1. CuLuSi [P63/mmc], Y-on-Lu substitution (Y_Lu), site fraction 1/8: HSE06 electronic DOS in a window of about ±0.4 eV centered on the Fermi energy 0.236 states/eV per atom
2. CuMgO2 [Cmme], Li-on-Cu substitution (Li_Cu), site fraction 1/8: PBEsol electronic DOS in a window of about ±0.4 eV centered on the Fermi energy 0.246 states/eV per atom
3. TiNbWCo9 [Amm2], Al substituting for Co (next to 8 Co, 2 Nb and 2 W), 1 in 18: MS1 electronic DOS in a window of about ±0.4 eV centered on the Fermi energy 0.595 states/eV per atom
4. CuIr3Hf4 [Pmm2], Mn-on-Cu substitution (Mn_Cu), site fraction 1/4: r2SCAN electronic DOS in a window of about ±0.4 eV centered on the Fermi energy 0.624 states/eV per atom
5. Sn2CdPb2S5 [C2/m], neutral S self-interstitial (S_i), supercell size: 30 atoms: HSE06 calculated largest gap near EF 0.619 eV, calculated energy separation between the highest filled and lowest empty states 0.619 eV
6. SnFeLaSrO6 [Pc], Mn-on-Fe substitution (Mn_Fe), site fraction 1/4: AM05 (remark: not the ground state; doubtful: it includes the strain energy of another functional's geometry) substitution energy E_sub -0.9 eV
7. SnTiHf2S8 [C2/m]: rVV10 E_f -1.3 eV/atom
8. Zr2Nb2CN [P4mm], Hf substituting for Zr (next to 1 N), 25% Hf: PBEsol electronic DOS in a window of about ±0.4 eV centered on the Fermi energy 0.687 states/eV per atom
9. NiCo3Si8 [C2/m], neutral antisite Co on the Si sublattice (Co_Si) (site 4 of 4), supercell size: 36 atoms: PBEsol (remark: doubtful) net magnetic moment of the simulation cell (spin only) 0.798 μ_B, maximum local spin moment 0.689 μ_B
10. RuMoNb2 [Fm-3m]: PBEsol electronic DOS in a window of about ±0.4 eV centered on the Fermi energy 0.533 states/eV per atom
11. Cs2PbF6 [P-3m1]: HISS+SOC (remark: doubtful) harmonic average of the effective mass of holes over crystal directions 4.647 m_e
12. low quartz (SiO2), Na-on-Si substitution (Na_Si), 16.7% Na-doped: r2SCAN (remark: doubtful: the cell's symmetry or starting geometry may have kept it from a lower structure) a-axis lattice constant 4.890 Å, c lattice constant 6.280 Å, mean dopant-site bond length (CN = 4) 2.298 Å, relative change in mean atomic volume 14.31 %
13. GaAgTe2 [P-4m2]: BEEF-vdW calculated energy separation between the highest filled and lowest empty states 0.000 eV
14. GaIn2BAs4 [Pmm2]: HSE06 calculated largest gap near EF 0.536 eV, calculated energy separation between the highest filled and lowest empty states 0.536 eV
15. famatinite (Cu3SbS4), Re-on-Cu substitution (Re_Cu) (site 1 of 2), site fraction 1/12: r2SCAN a-axis lattice constant 5.499 Å, c lattice constant 10.53 Å, mean dopant-site bond length (CN = 4) 2.208 Å, relative change in mean atomic volume 2.813 %
16. Ni2CoW [I4/mmm], (100) face, 3.5 Å thick: PBEsol electronic DOS in a window of about ±0.2 eV centered on the Fermi energy 1.410 states/eV per atom